Formula & Case & Functional & Remark & Lowest-formation-energy charge state with the Fermi level at the valence band edge of amorphous In$_{2}$O$_{3}$ [e] & Stable charge state with the Fermi level at the conduction band minimum of a-In$_{2}$O$_{3}$ [e] \\
\hline
O vacancy with 2 La substituting for 2 neighboring Hf near the a-HfO$_{2}$/a-In$_{2}$O$_{3}$ interface & 0.0 Å from interface 1 on the amorphous HfO$_{2}$ side & TASK & one site in one model; shallow levels aren't counted; the defect moves or rebonds away from this site & 2 & 0.00 \\